HSE06 predicts that Cu₂AgNi (No. 166) (remark: doubtful: it includes the strain energy of another functional's geometry) has a formation energy of 0.20 eV/atom.
PBEsol predicts that FeB-type zirconium monosilicide has a formation energy of -1.03 eV/atom. As measured, it has a formation enthalpy of -37 kcal/mol (FeB type, 298 K).